{"compound": "•N≡Ga3 dangling bond with an added F, near the interface of Al₂O₃ on Al₀.₂₅Ga₀.₇₅N(0001)", "system": "depth 1.2 Å in the Al₀.₂₅Ga₀.₇₅N, N-polar (000-1) face against Al₂O₃, interface 2", "method": "hybrid DFT (HSE06)", "remark": "one site in one model; the site was built around H, so may be tight; a lower structure may be missing; not checked against measurements", "fluorine binding energy relative to the interstitial 5.1 Å inside Al₀.₂₅Ga₀.₇₅N, with the Fermi level at the valence band maximum of Al₀.₂₅Ga₀.₇₅N (positive if bound) [eV]": 3.87}